DFT results

Task: estimate the PBE+D3(BJ) result for monoclinic Se (space group C2/m, #12).
Answer: ΔE (vs. P3121 phase) 98.58 meV per atom

Task: estimate the GFN1-xTB (tight binding) result for trigonal TiO2 (space group P3221, #154).
Answer: ΔE (vs. P3121 phase) 0.00 meV per atom